Computed values

## the aqueous equilibrium [Sc(HO2)(H2O)5]²⁺ + HO2⁻ ⇌ [Sc(HO2)2(H2O)4]⁺ + H2O, ligand, in any protonation state: peroxide
PBE0-D3(BJ)/SMD//B3LYP-D4 with 12 explicit outer waters results
remark: the same calculation in ωB97M-V/SMD missed its lab check; the method's mean absolute error on like measurements is 2.2 log units
log10 of the association constant at 25 °C: 6.1

## fcc-Ir(111) + 1 Ti adatom/cell, slab supercell with a 102 Å² surface area per side
r²SCAN + Boltzmann transport results
remark: this method missed its lab check
diffuse scattering fraction 1 - p (0 for specular scattering): 0.697
Δρ·d per surface, thick-film limit: 4.09 μΩ cm nm
effective diffuse-scattering area per defect: 19.6 Å²
surface-defect resistivity increase times thickness, referred to the clean surface, per 1 nm⁻² of defects: 1.15 μΩ cm nm

## the aqueous conversion of [Zn(H2O)6]²⁺ (octahedral, singlet) to [Zn(H2O)5]²⁺ (trigonal bipyramidal, singlet), balanced by liquid water
r²SCAN-D4/SMD//B3LYP-D4 with no outer waters results
remark: not checked against measurements
standard Gibbs energy change at 25 °C: 18.5 kJ mol⁻¹

## amorphous indium-zinc oxide (1:5 In:Zn), In atom (neighbours O at 2.07, 2.08, 2.10 and 2.26 Å; nearest metal Zn at 2.98 Å; 2.16 Å from the defect) at an O vacancy (charge +1; the missing O was bonded to 3 In; nearest metals In at 1.9 Å, In at 2.2 Å, In at 2.9 Å, Zn at 3.1 Å and Zn at 3.2 Å)
HSE06 on r²SCAN geometries results
remark: not checked against measurements; a learned potential made the glass; it may ionize in a larger cell; this method's Ga and In couplings were 30 to 70% too small in two measured radicals; the isotropic part lacks core polarization; this form is never the stable one in HSE06
isotropic ¹¹⁵In HFCC: 1116 MHz
¹¹⁵In hyperfine coupling tensor principal component (smallest in magnitude): 1063 MHz
principal hyperfine parameter A_ii of ¹¹⁵In (second largest in magnitude): 1068 MHz
strongest principal hyperfine coupling to the indium-115 nucleus: 1216 MHz

## β-Si3N4 (P63/m), C on N's site next to interstitial O, charge +2, spin 1/2, on the N site with 3 Si at a mean 1.73 Å, about C1 symmetry, nucleus: Si with 4 N at 1.70 to 1.92 Å, 2.75 Å from the atom with the most spin
r²SCAN on HSE06 geometries results
remark: the isotropic part lacks core polarization
Fermi-contact hyperfine coupling a for silicon-29: -64.3 MHz
A_dip(²⁹Si) (A∥ = A_iso + 2A_dip): -3.62 MHz

## Al on Ga's site with added H near the interface of amorphous SiO2 on amorphous InGaZnO4 (model 2), 2.3 Å into the amorphous InGaZnO4 from interface 1
r²SCAN results
remark: one site in one model; not checked against measurements
E_b (positive if bound) vs. interstitial H 5.0 Å into amorphous InGaZnO4, E_F at the valence band maximum of amorphous InGaZnO4: 0.25 eV
E_b(H) referenced to H interstitial 5.0 Å inside a-InGaZnO4, bound > 0, E_F = midgap of a-InGaZnO4: 0.25 eV
E_bind (> 0 if bound) relative to interstitial H 5.0 Å into amorphous InGaZnO4, E_F at CBM (a-InGaZnO4): 0.25 eV

## Ni_Rh defect 0.2 Å beneath the Al/Rh-terminated (110) surface of RhAl
BEEF-vdW on rescaled rev-vdW-DF2 geometries results
remark: the same calculation in rev-vdW-DF2 missed its lab check on pure metals
E_f(Ni_Rh) referenced to solid Rh and FM bulk Ni: 0.81 eV
segregation energy ΔE_seg referenced to a like site 4.3 Å beneath the surface (negative values favour this site): -0.29 eV

## TiO2 in the rutile structure with Al on 1 of the Ti sites and F on 1 of the O sites in 8 formula units, lowest-energy configuration found, (001) film under -2% biaxial strain, space group Cm, ideal rutile axes with a ≤ b
PBEsol on r²SCAN+rVV10 geometries results
remark: not checked against measurements
mean Z*_aa(O): -2.92 e
average O Born charge Z* parallel to b: -2.92 e
⟨Z*_cc⟩ of O: -3.35 e
mean Z*_aa(F): -1.63 e
average F Born charge Z* parallel to b: -1.63 e
⟨Z*_cc⟩ of F: -1.68 e

## interstitial potassium impurity in amorphous hydrogenated silicon-rich nitride (SiN:H, 13% H), defect charge +1, E_F at mid-gap, mean over cells (lowest-energy site in each)
HSE06 on r²SCAN geometries results
remark: not checked against measurements; the glass is a bond-switching model
solution energy with a gas-phase K atom as reference: -2.01 eV

## gaseous AlH(vinyl), name: hydrido(vinyl)aluminium
ωB97M-V//ωB97X-D3(BJ) results
Al 3p character of the orbital vacated on vertical ionization: 48 %
Al 3s character of the orbital vacated on vertical ionization: 26 %
H 1s character of the orbital vacated on vertical ionization: 10 %
C 2p character of the orbital vacated on vertical ionization: 7 %
weight of the vertical-ionisation hole orbital outside the span of the occupied free-atom shells: 6 %
rms radius of the orbital vacated by ionization without geometry relaxation: 1.8 angstrom

## SnO2:Se (P42/mnm, 2.08% of the O sublattice, [Se] = 1.1×10²¹ cm⁻³), periodic array of neutral dopants, at the undoped r2SCAN lattice, site symmetry m, no spin-orbit coupling
LAK on r²SCAN geometries results
remark: not checked against measurements; another form is close in energy, and other methods may prefer it
theoretical mean energy of the second-lowest impurity band in the gap (above the valence band edge): 0.65 eV
theoretical bottom of the second-lowest impurity band in the gap (above the valence band edge): 0.63 eV
theoretical top of the second-lowest impurity band in the gap (above the valence band edge): 0.68 eV
filling of the second-lowest impurity band in the gap: 100 %
share on Se of the second-lowest impurity band in the gap: 45 %
share on Se's neighbors of the second-lowest impurity band in the gap: 5 %

## O in place of one Si atom 3.3 Å below the Ni/Si-terminated NiSi(010) surface, axes b < a < c, O relaxes off the site
rev-vdW-DF2 results
remark: this method missed its lab check on pure metals
E_sub (O from H2O(g) − H2(g), Si to Si(s)): 2.96 eV
segregation energy ΔE_seg referenced to a like site 5.0 Å beneath the surface (negative values favour this site): -0.11 eV

## bare TiN(100) surface, reaction Mo(PhEt)2 → Mo(PhEt)* + PhEt* (Mo(PhEt)2 = bis(ethylbenzene)molybdenum) at a full inhibitor layer of ethanol (bound by EtOH → C2H5O* + ½ H2; 6.7 per nm²), less one molecule per cell,, slab cell with a surface area of 1.78 nm²
optB88-vdW//r²SCAN+rVV10 results
remark: not checked against measurements
energy change of reaction from isolated reactants to adsorbed products: -0.66 eV

## amorphous-phase Ga2O3, O atom (neighbours Ga at 1.86 Å (which has 4 O), Ga at 1.91 Å (4 O), Ga at 2.03 Å (5 O); 3.89 Å from the defect) at interstitial H (charge -1; as H on metal; nearest metals Ga at 1.6 Å, Ga at 1.9 Å, Ga at 2.8 Å, Ga at 2.9 Å and Ga at 2.9 Å)
LAK on r²SCAN geometries results
remark: such values missed their lab check; a learned potential made the glass; usually not the lowest form at this charge
¹⁷O quadrupolar coupling constant C_Q: 5.32 MHz
quadrupole asymmetry parameter η: 0.64

## gaseous NSi2H6, name: disilylaminyl radical
CCSD(T)//ωB97X-D3(BJ) results
electron affinity E(optimized neutral) − E(optimized anion): 3.04 eV

## O dangling bond (backed by one Si) near the interface of SiO2 on Si0.75Ge0.25(001) strained to Si, 5.3 Å into the amorphous SiO2 from interface 1, total charge 0, reaction: O-H + H′2 → O-H′ + HH′
r²SCAN results
remark: one path at one site in one model; the reactants have a lower arrangement; the products have a lower arrangement; the same calculation in HSE06 missed its lab check
reaction energy ΔE_r (E_FS − E_IS): -0.07 eV

## *SiHF3 → *SiHF2 + *F on C54-TiSi2(111) (Si-terminated)
optB88-vdW//rev-vdW-DF2 results
remark: the same calculation in rev-vdW-DF2 missed its lab check; a pose with a barely broken bond is lower; a lower path, on which other bonds change too, may exist
activation energy from the adsorbed reactant: 1.10 eV

## Ge2Re (C2/m), r2SCAN-optimized geometry with lattice parameters b < c < a
HSE06 + Boltzmann transport with a constant mean free path results
remark: the same calculation in r2SCAN missed its lab check; a component's sign depends on the scattering that is assumed; so anisotropic that a polycrystal's value can lie far from the mean
orientation-averaged normal Hall coefficient at 295 K (low field, negative for n-type conduction): -6.59 ×10⁻¹⁰ m³/C

## ionization of [CoF(H2O)5]²⁺ in water to H⁺ and the conjugate base [CoF(OH)(H2O)4]⁺
ωB97M-V/C-PCM//B3LYP-D4 with no outer waters and a literature proton hydration energy results
remark: the same calculation in ωB97M-V/SMD missed its lab check
acid ionization constant (pK_a) at 25 °C: -10.0

## reaction Ru(cyclo[C(CHCH3)CHCHCHCH])(EtCp)* → Ru(EtCp)* + cyclo[C(CHCH3)CHCHCHCH]* on Ru/Si-terminated CsCl-type RuSi(110)
rev-vdW-DF2 results
transition-state Ru–C bond length for the bond being broken: 2.90 angstrom
absolute value of the transition-state imaginary frequency, frozen slab: 48 1/cm
total net Bader charge of the adsorbed species in the TS geometry: -0.46 e
ZPE correction to E_a,fwd: 0.01 eV

## c-Si, substitutional iron impurity (FeSi), q = -1, 1 unpaired spin, without phonon-carrier scattering
PBEsol (partly with r²SCAN force constants) + T-matrix and Boltzmann transport results
remark: the same calculation in r2SCAN missed its lab check on dopants that give free carriers; leaves out scattering by the defect's spin or reorientation; rough, as its electronic state depends on the k-points
κ_lat(300 K) at a defect concentration of 1×10¹⁷ cm⁻³: 128 W/(m·K)
κ_L at 300 K with 1 × 10¹⁸ defects/cm³: 117 W/(m·K)
κ_L at 300 K with 1 × 10¹⁹ defects/cm³: 87.1 W/(m·K)
lattice contribution to the thermal conductivity at 300 K with 1 × 10²⁰ defects per cm³: 41.7 W/(m·K)

## SiHF adsorbed on Mo/Si-terminated tetragonal MoSi2(110)
rev-vdW-DF2 results
total net Bader charge summed over the adsorbate atoms: -0.45 e
Δφ on adsorption at 1.25 nm² per adsorbate: 0.30 eV
harmonic ν_max of the adsorbate: 1512 1/cm

## bare RuAl(110) surface, B atom (in B2H4; bonded to 2 H and B, and to 2 Ru of the surface) of reacted B2H6 (split into B2H4 (on Ru) and 2 × H (on Ru)), areal coverage of 1.00 per square nanometer
r²SCAN ΔSCF on r²SCAN+rVV10 geometries results
remark: not checked against measurements; other products may be lower
vacuum-referenced B 1s binding-energy shift (work function of the adsorbate-free surface added) vs. gas-phase B2H6 (B bonded to 4 H and B): -2.71 eV
initial-state B 1s CLS vs B bonded to 4 H and B in B2H6(g), with the adsorbate-free surface work function Φ added: 1.33 eV
screening contribution to the B 1s binding energy shift with respect to B bound to 4 H and B in gaseous B2H6 (adsorbate-free surface work function added): -4.04 eV

## one Ca atom on free-standing pristine monolayer h-BN
HSE06+rVV10 on r²SCAN+rVV10 geometries results
remark: the same calculation in r2SCAN+rVV10 missed its lab check
binding strength at the deepest site, measured from the isolated atom (positive if bound): 0.22 eV
transition-state energy for penetration relative to the free atom: 8.11 eV

## ZB GaN with O at 6.25% of the anion sites and charge-balancing vacancies at 2.08% of the cation sites, Ga47N45O3 supercell, zero stress
LDA results
remark: not checked against measurements
a: 4.455 angstrom

## gaseous GeF4, name: germanium tetrafluoride
ωB97M-V//ωB97X-D3(BJ) results
proportion of Ge 4s character in the extra electron's orbital in the optimised anion structure: 39 %
proportion of F 2p character in the extra electron's orbital in the optimised anion structure: 35 %
proportion of Ge 4p character in the extra electron's orbital in the optimised anion structure: 19 %
fraction of the excess-electron orbital not spanned by the occupied free-atom shells at the anion equilibrium geometry: 5 %
RMS radius of the excess-electron orbital in the relaxed anion: 1.7 angstrom

## monoclinic ZrO2 (P21/c) missing 3.12% of its O atoms, with the resulting vacancies uncompensated, Zr32O62 supercell, zero stress
r²SCAN+rVV10 results
remark: not checked against measurements
short lattice constant of the pseudocubic cell: 5.123 angstrom
intermediate-length cell edge in the pseudocubic setting: 5.233 angstrom
longest pseudocubic lattice constant: 5.276 angstrom

## amorphous Al2O3 film surface with an areal OH density of 7.2/nm², reaction [C5H7O2]* + Ru(EtCp)2 → EtCp* + [C5H7O2]Ru(EtCp)* (Ru(EtCp)2 = bis(ethylcyclopentadienyl)ruthenium) at a full inhibitor layer of acetylacetone (enol) (bound by Hacac + OH* → C5H7O2* + H2O; 3.6 per nm²), less one molecule per cell,, lateral cell area 1.11 nm², under 10 Pa of gas
transition-state theory on ωB97M-V//r²SCAN+rVV10 results
remark: not checked against measurements; from a constrained structure, not a true saddle; one patch of a glass that a learned potential made; the slab has a lower form; with estimated vibrations
log10 of the rate constant from the adsorbed state in s⁻¹ at 250 °C: -46.6

## Nb (Im-3m), unsupported (100) film with a thickness of 1.16 nm, made, number of atomic layers N = 7
r²SCAN results
density of states at the Fermi level: 1.05 states/(eV atom)

## bare NiAl(110) surface, bis(cyclopentadienyl)ruthenium adsorbed, slab cell with a surface area of 0.92 nm²
RPBE//r²SCAN+rVV10 results
remark: not checked against measurements
non-dissociative adsorption energy (negative if bound): 0.23 eV

## amorphous HfF4, reaction Hf* + 4 F* + 3 Zn(C2H5)2(g) → Hf vacancy + HfF(C2H5)3(g) + 3 ZnF(C2H5)(g) at a top Hf atom (originally bonded to 6 F), 1.39 nm² cell
HSE06-D3(BJ)//r²SCAN+rVV10 results
remark: r2SCAN+rVV10 missed its lab check on which materials etch; one site of one small amorphous model
energy change of the overall reaction per etched atom: 6.21 eV

## vapor-phase elimination of atomic F from MoH2F2 to give MoH2F
B2GP-PLYP-D3(BJ)//ωB97X-D3(BJ) results
remark: not checked against measurements; a ground state's spin is unsure
energy required to break the bond at T = 0 K: 5.38 eV